Simulation summary

Calculations on copper replacing indium (Cu_In) (site 1 of 2) in monoclinic indium vanadate (C2/m) (1 in 4) with WC (remark: doubtful: it includes the strain energy of another functional's geometry) yield a substitution energy of 4.16 eV.